CuTaTe2Se (Pnma) by r2SCAN+D4 -> formation energy -0.41 eV per atom
ErMg3 (Fm-3m) by GGA-PBE -> formation energy -0.06 eV per atom
CaHfPt2Sb2 (P-4m2) by optB86b-vdW -> formation energy -0.97 eV per atom
Zn2GeON2 (Cmc21) by r2SCAN meta-GGA -> formation energy -0.75 eV per atom
Pb2MnSiO6 (C2/c) by r2SCAN+U -> formation energy -2.06 eV per atom
Ta8CoTe (Cmcm) by r2SCAN+rVV10 -> formation energy -0.05 eV per atom
LaPtP (P63/mmc) by GGA-PBE -> formation energy -1.40 eV per atom
FeOBr (iron(III) oxybromide) (Pmmn) by r2SCAN meta-GGA -> formation energy -1.24 eV per atom
K2S2O7 (potassium disulfate) (Cm) by GGA-PBE -> formation energy -1.65 eV per atom [measured: K2S2O7 (C2/c): formation enthalpy = -1986.6 kJ/mol (298 K)]
LiZnSb (lithium zinc antimonide) (F-43m) by GGA-PBE -> formation energy -0.38 eV per atom
UNpO2F4 (Pmc21) by r2SCAN+rVV10 -> formation energy -3.87 eV per atom
EuOs3B2 (P6/mmm) by r2SCAN meta-GGA -> formation energy -0.21 eV per atom